First-principles data

* YSc2Ni (Pnma): r2SCAN formation energy per atom -0.2 eV atom⁻¹
* Sc5Ru4Pb (P4/mmm): r2SCAN number of electrons in occupied 3d states per Sc atom 1.8, centre of gravity of the occupied Sc 3d states with respect to the Fermi energy -1.88 eV, number of electrons in occupied 4d states per Ru atom 7.5, centre of gravity of the occupied Ru 4d states with respect to the Fermi energy -1.79 eV, number of electrons in occupied 6s states per Pb atom 1.6, centre of gravity of the occupied Pb 6s states with respect to the Fermi energy -9.13 eV
* Ag2TiV2Se6 (C2/m): r2SCAN bare plasma frequency ωpl 0.75 eV, root mean square (RMS) electron velocity on the Fermi surface 1.64 ×10⁵ m/s, electrical resistivity times electron MFP 158 ×10⁻¹⁶ Ω m², smallest principal plasma frequency 0.60 eV, ħω_p (max) 0.83 eV, ρλ along the most favorable axis 118 ×10⁻¹⁶ Ω m²
* Na3OsN3 (Cmcm): r2SCAN effective mass of electrons 3.40 m_0
* Tl2VHCl6 (P21/c): r2SCAN+U+rVV10 NN H–Cl separation 1.55 Å, NN V–Cl separation 2.36 Å, NN Tl–Cl separation 3.09 Å
* La2MgCoAl (P4/mmm): r2SCAN number of electrons in occupied 3p states per Al atom 2.3, centre of gravity of the occupied Al 3p states with respect to the Fermi energy -1.99 eV
* scandium bismuthide (P63/mmc): r2SCAN+rVV10 Fermi-level DOS including spin-orbit effects 0.21 per eV per atom
* Sc5Rh6Sn (Cmmm): r2SCAN colour parameter L* 72, a* value 3, yellowness (b*) 14, metric chroma C*ab 14